gaseous GaCl3(OH2), name: aquatrichlorogallium by ωB97M-V//ωB97X-D3(BJ) -> Ga 4s share of the extra electron's orbital in the fragmented anion 37 %, Cl 3p share of the extra electron's orbital in the fragmented anion 35 %, Ga 4p share of the extra electron's orbital in the fragmented anion 20 %, share of the extra electron's orbital in the fragmented anion that lies outside the free atoms' occupied shells 7 %, root-mean-square radius of the extra electron's orbital in the fragmented anion 2.0 Å